Simulation summary

Crystal & Symmetry & Theory & Bulk modulus [GPa] & experiment \\
\hline
clinopyroxene GeMgO$_3$ & - & r2SCAN & 128 & bulk modulus 127 GPa (high-clinoenstatite, powder, 298 K, Birch-Murnaghan fit with K' fixed at 4, high-pressure XRD) \\
ThCr2Si2-type SrCo2Si2 & I4/mmm & r2SCAN & 82 & - \\
La$_2$MoO$_5$ (lanthanum molybdenum oxide) & Pnma, #62 & r2SCAN & 110 & - \\
ScCo2Sn & I4/mmm & r2SCAN & 130 & - \\
PKU-5 (Al4B6O15) & - & r2SCAN & 113 & - \\
ZnAl2O4 spinel & Fd-3m & r2SCAN & 213 & bulk modulus 209 GPa (gahnite, single crystal, adiabatic, natural crystal, ultrasonic) \\
MgZnMo$_2$N$_4$ (magnesium zinc molybdenum nitride) & P$\bar{3}$m1, #164 & r2SCAN & 270 & - \\
BiSe$_2$ (bismuth selenide) & C2/m, #12 & r2SCAN+rVV10 & 24 & - \\
L21 AlCo$_2$Zr & - & r2SCAN & 150 & - \\
NaFeSe$_2$ (sodium iron selenide) & Fddd, #70 & r2SCAN & 23 & - \\
GeO$_4$Si & I$\bar{4}$, #82 & r2SCAN & 28 & - \\
intermetallic Mn$_2$TiGa & Fm$\bar{3}$m, #225 & r2SCAN & 86 & - \\
NiPd5 & P-3m1 & r2SCAN & 183 & - \\
Cu$_5$MgO$_8$ (copper magnesium oxide) & P2$_1$/c, #14 & r2SCAN & 112 & - \\
CaIn2Te4 & P4/nbm & r2SCAN & 26 & - \\
BaIn$_2$BiSb (barium indium bismuth antimonide) & Pm, #6 & r2SCAN+rVV10 & 35 & - \\